Simulation summary

crystal, space group, case, method, remark, result
first transition state in the aqueous cleavage of the Si-N bond of Si(OSiH3)(NH2)2-NHSiH3 (a cluster model of silicon oxynitride) by two HF, -, "3 further explicit waters, etchant at 1 mol/L, its parts already together, associative path; at this point: Si-F forms", ωB97M-V/SMD//B3LYP-D4, -, Wiberg bond index of the Si–N bond to the leaving group 0.81; IAO charge on the central Si atom 1.81 e; leaving N atom charge (IAO) -1.18 e; Si-F Wiberg bond order (forming bond) 0.14
amorphous In-Zn oxide (In:Zn = 2:1), -, "O atom (bonded to 4 In; 3.15 Å from the defect) at interstitial H (charge -1; as H on metal; nearest metals Zn at 1.8 Å, In at 1.9 Å, Zn at 2.3 Å, Zn at 2.9 Å and In at 3.5 Å)", DFT (r2SCAN), "not checked against measurements; a learned potential made the glass; usually not the lowest form at this charge; without the cell's charged background, about 0.2 eV higher per unit of positive charge; with the core hole its sign may differ", "ΔEB(O 1s, initial state) with respect to the pristine-film O average 0.01 eV; initial-state O 1s core-level shift (CLS) from the same atom's binding energy in the pristine structure 0.13 eV"
α-cristobalite SiO2(101) with 4.9 Q³ silanols/nm², -, "surface O atom (bonded to Si, and to Ti of the adsorbate; 0.3 Å below the adsorbate-free surface's top heavy atom) beside the adsorbed product of the step O-Ti(C5H5)(NMe2)2* + O3 → O-Ti(NMe2)2(C5H5O3)* (earlier: TiCp(NMe2)3 binds at O-H and loses NMe2 as HNMe2), coverage 0.61 per nm²", r²SCAN on r²SCAN+rVV10 geometries, the product may have lower forms, "Bader charge on O in the ground state -1.43 e; Bader atomic charge q(O) in the core-hole final state, hole charge counted -0.84 e"
elementary step HCOOH* → HCO* + OH* over Ir(211) at a (Cp) precoverage of 1.6 per nm², -, 1.82 nm² cell, rev-vdW-DF2, not checked against measurements, reaction energy with each species adsorbed separately -0.80 eV
a Si dangling bond (backed by two Si and one Ge) near the interface of SiO2 on Si0.5Ge0.5(001) strained to Si, -, "0.8 Å into the Si0.5Ge0.5 from interface 2, total charge 0, reaction: Si-H + H2O → Si-OH + H2", hybrid DFT (HSE06), one path at one site in one model; not checked against measurements, "Ea,fwd 1.25 eV; reverse activation energy 1.38 eV; energy change of the reaction (products minus reactants) -0.13 eV"
"H atom transfer from adsorbed CH3CCH2 to the Al-terminated Ni2Al3(10-11) surface, leaving CH3CCH*", -, -, optB88-vdW//rev-vdW-DF2, not checked against measurements, reaction energy with each species adsorbed separately -0.46 eV
the reaction CHCNH* → CHCN* + H* on Co/Si-terminated CoSi2(110), -, -, harmonic transition-state theory on optB88-vdW//rev-vdW-DF2, the same calculation in rev-vdW-DF2 missed its lab check on barriers, log10(kf/s⁻¹) at 200 °C 4.5; log10(kf/s⁻¹) at 300 °C 6.0; log10(kf/s⁻¹) at 400 °C 7.1; base-10 logarithm of the per-site reverse rate constant in s⁻¹ at 300 °C and unit coverages 4.6
gaseous WHF3, -, name: trifluorohydridotungsten, binary-encounter-Bethe (BEB) theory on G0W0 levels//ωB97X-D3(BJ), not checked against measurements, peak value of the total electron ionisation cross-section Q_ion 8.83 Å²; electron impact energy at maximum σ_ion 98 eV
"bilayer with PtSe2 below and ZrSSe above, AbC BaC stacking, ZrSSe layered S-Zr-Se from the bottom", -, "sites lettered from the bottom, anions in capitals, strained to a common lattice", r²SCAN+rVV10, not checked against measurements, total energy relative to the AbC AcB stacking -15.48 meV per unit cell; interlayer distance between facing atomic planes 3.073 Å; potential step ΔV (upper minus lower vacuum) -40.1 mV; rigid-layer shear mode frequency 15.1 cm⁻¹; interlayer breathing mode of rigid layers 30.7 cm⁻¹; areal density of electrons transferred from the bottom to the top layer 0.03 ×10¹² cm⁻²
hydroxylated m-HfO2(001) surface at a bridging OH coverage of 7.6 nm⁻², -, "band of the antisymmetric Hf-O stretch of OH bonded to two Hf (4 modes per cell) at the reacting site after the step O-H* + MoO2Cl2 → O-MoO2Cl* + HCl, 1.1 nm² cell", r²SCAN+rVV10, the product may have lower forms, average length of the bonds undergoing the stretching vibration 2.115 Å; Cartesian spring constant between the bonded atoms along the internuclear axis 6.3 eV/Å²
SiBrI2 on Si-terminated HfSi(210) (b < c < a setting), -, -, RPBE//rev-vdW-DF2, "the same calculation in rev-vdW-DF2 missed its lab check; some starts fell apart, so it may be short-lived", formation energy w.r.t. HBr(g) + SiH4(g) + HI(g) + H2(g) -3.19 eV
alpha-GaN, -, "(Be_i + P_N) complex, charge +2, atom: Be with 3 N at 1.70 Å and 6 Ga at 2.27 to 2.59 Å, part of the defect", r²SCAN ΔSCF, "such values missed their lab check, which had only other elements", Be 1s core-level shift with respect to Be_Ga in the -1 charge state 2.96 eV
gas-phase dissociative electron attachment e⁻ + Hf(OMe)3(OSiMe3) → Hf(OMe)2(OSiMe3)⁻ + OCH3, -, -, PBE0-D3(BJ)//ωB97X-D3(BJ), not checked against measurements, 0 K thermochemical limit for the reaction 4.56 eV
amorphous In-Ga-Zn oxide (In:Ga:Zn = 1:4:1), -, "O atom (neighbours Ga at 1.86 Å (which has 4 O), Ga at 1.89 Å (4 O), Ga at 2.06 Å (4 O); H at 2.28 Å; 2.28 Å from the defect) at interstitial H (charge -1; as H on metal; nearest metals Ga at 1.7 Å, Ga at 1.8 Å, Ga at 2.6 Å, Zn at 2.7 Å and In at 3.1 Å)", HSE06 ΔSCF on r²SCAN geometries, "not checked against measurements; a learned potential made the glass; usually not the lowest form at this charge; without the cell's charged background, about 0.2 eV higher per unit of positive charge", ΔBE(O 1s) relative to the O mean in the defect-free film -0.18 eV
gas-phase dissociation ZrF4(NCMe)⁻ (rearranged) → ZrF3(NCMe)⁻ + F, -, NCMe: acetonitrile, ωB97M-V//ωB97X-D3(BJ), not checked against measurements; the ion may have a lower form, E_diss at 0 K 4.88 eV
β-Ga2O3, "C2/m, No. 12", "(Zr_Ga + Ca_Ga) complex, in its lowest form at each charge", hybrid DFT (HSE06), the supercell may bias an open shell's anisotropy; not checked against measurements, "defect level E(+1/0) − Ev, hydrostatic strain with ΔV/V₀ = -1.5% 0.501 eV; defect level E(+1/0) − Ev, hydrostatic strain with ΔV/V₀ = +1.5% 0.512 eV; thermodynamic transition level ε(+1/0) relative to the valence band maximum under +2% biaxial strain in the (001) plane 0.407 eV; CTL (+1/0) referenced to the valence band edge at -1% strain, uniaxial loading along [100] 0.497 eV; CTL (+1/0) referenced to the valence band edge at +1% strain, uniaxial loading along [100] 0.494 eV"
amorphous In-Ga-Zn oxide (In:Ga:Zn = 2:1:3), -, "O atom (bonded to 1 In and 2 Zn; to 1 In and 3 Zn without the defect; 3.09 Å from the defect) at an O vacancy (charge +2; the missing O was bonded to 2 In and 2 Zn; nearest metals In at 2.3 Å, In at 2.6 Å, Zn at 2.7 Å, Zn at 3.0 Å and Zn at 3.1 Å)", LAK on r²SCAN geometries, such values missed their lab check; a learned potential made the glass, oxygen-17 quadrupolar coupling C_Q 4.84 MHz
[SiH2(OH)(BH3)]⁻ + HOCl → [SiH2(OH)(OBH3)]⁻ + HCl (in water), -, "undissociated molecules at 1 mol/L in pure water, no explicit solvent", LC-ωPBE-D3(BJ)/SMD//B3LYP-D4, checked against only a few measurements; continuum solvation is poor at so high a charge, G(products) − G(reactants) at 25 °C -388.1 kJ/mol
orthorhombic Pca2_1 HfO2:Sr (3.12% of cation sites) with compensating vacancies on 1.56% and additional uncompensated vacancies on 3.12% of the O sites, -, "stress-free, one quasi-random Hf31SrO61 cell, single domain, axis 1 the long one and 3 along the polarization as counted from fluorite", r²SCAN+rVV10, not checked against measurements, elastic tensor component C11 373 GPa; elastic tensor component C22 376 GPa; elastic tensor component C33 369 GPa; elastic tensor component C23 125 GPa; elastic tensor component C13 114 GPa; elastic tensor component C12 146 GPa
V_O with added N near the a-ZrO2/a-SiO2 interface, -, 0.3 Å into the amorphous ZrO2 from interface 1, hybrid DFT (HSE06), one site in one model; the defect moves or rebonds away from this site, "net spin magnetic moment in charge state +2 1 μ_B; distance from the N atom to its nearest bonded neighbor, O, in the +2 charge state 1.364 Å; IAO charge of the N atom, charge state +2 -0.32 e; maximum Hirshfeld spin moment on a single atom (N), charge state +2 0.64 μ_B"
elementary step SiH3CH3* → SiH2CH3* + H* on the Si termination of Mo3Si(110) at 17.0 nm⁻² O precoverage, -, 1.35 nm² cell, RPBE//rev-vdW-DF2, "the layer has a lower arrangement that the search missed; the surface itself rearranges; counts from the reactant's rearranged layer; the top may be too high, as its layer is in a higher form than the reactant's; the search may have missed a lower arrangement of the layer; may include a further rebuilding of the surface", "apparent activation barrier, referenced to the gas-phase reactant 1.60 eV"
the gas-phase dissociative electron attachment e⁻ + TaCl4(Me-amd) → TaCl4⁻ + Me-amd, -, "Me-amd: N,N'-dimethylacetamidinato", PBE0-D3(BJ)//ωB97X-D3(BJ), not checked against measurements; a ground state's spin is unsure, 0 K thermochemical limit for the reaction 2.20 eV
4H-SiC, P63mc, "O on C's site next to Si on C's site, 4H polytype, charge +2, on the C site with 4 Si at 1.88 to 1.90 Å and the C site with 4 Si at 1.89 Å, atom: C with 4 Si at 1.83 to 1.94 Å, 3.2 Å from the defect", r²SCAN ΔSCF, such values missed their lab check, carbon 1s core-electron binding energy minus its value at the same site in the defect-free lattice 1.10 eV; C 1s binding energy minus its site-averaged value in the defect-free lattice 1.13 eV; initial-state contribution to the C 1s core-level shift relative to the same site in the perfect crystal 1.15 eV; final-state relaxation contribution to the C 1s BE shift from the perfect-lattice value at the same site -0.05 eV
the aqueous cleavage of the Si-O bond of SiF2-O in the ring SiF2O(SiH2O)3 (a cluster model of SiO2) by H3PO4, -, "3 further explicit waters, etchant at 1 mol/L, associative path", ωB97M-V/SMD//B3LYP-D4, this method missed its lab check, gas-phase electronic contribution to ΔG‡ at 25 °C -87.6 kJ/mol; implicit-solvent correction to the activation free energy at 25 °C 71.1 kJ/mol; contribution of the zero-point energy change to the free energy of activation at 25 °C 9.4 kJ/mol; thermal enthalpy component of the free energy barrier at 25 °C -3.6 kJ/mol; −TΔS‡ at 25 °C 68.9 kJ/mol